First-principles data

Formula	Case	Method	Remark	A_iso(¹⁷⁷Hf) [MHz]	b(¹⁷⁷Hf) in A∥ = a + 2b [MHz]
monoclinic hafnia	nitrogen-nitrogen pair (N_i–N_i), charge +1, spin 1/2, about C1 symmetry, nucleus: Hf with 7 O at 2.04 to 2.52 Å and 2 N at 2.12 to 2.64 Å, 2.12 Å from the atom with the most spin	r2SCAN on HSE06 geometries	this charge is never the stable one; the isotropic part lacks core polarization	35.8	3.13